Computed values

With r²SCAN+rVV10, we obtain for NaSnBiAs2 (R3m) a volume of 27.1 Å³/atom. With r²SCAN+rVV10, we obtain for cesium dibromoiodide (CsIBr2) (R-3m) a volume of 38.4 Å³/atom. With r²SCAN, we obtain for Li4BN2(N3) (P4/mmm) a volume of 12.3 Å³/atom. Calculations on InGaS2 (R3m) with r²SCAN yield a volume of 24.9 Å³/atom.